TiGeO4 in P21/c | DFT (LDA) (remark: doubtful: it includes the strain energy of another functional's geometry) | formation energy per atom: -2.67 eV per atom
V2MnGaO6 in R3 | DFT (LDA) (remark: doubtful: it includes the strain energy of another functional's geometry) | formation energy per atom: -2.35 eV per atom
MgHg2Zn3O6 in #5 | MACE-MPA-0+D3(BJ) (machine-learned potential) | formation energy per atom: -1.35 eV per atom
alpha-quartz SiO2 in #154 | DFT-PBEsol | formation energy per atom: -2.88 eV per atom [lab value: formation enthalpy = -911 kJ/mol (α quartz, 298.15 K)]
InGaAlAs3 in #44 | DFT-PBE | formation energy per atom: -0.34 eV per atom
Ti2PbBiO6 in #146, sheet, 1-layer-thick film | DFT (LDA) (remark: doubtful: it includes the strain energy of another functional's geometry) | formation energy per atom: -2.43 eV per atom
Ba2Sn in #62 | DFT (LDA) (remark: doubtful: it includes the strain energy of another functional's geometry) | formation energy per atom: -0.71 eV per atom
CoAuSi2 in #31 | DFT (LDA) (remark: doubtful: it includes the strain energy of another functional's geometry) | formation energy per atom: -0.24 eV per atom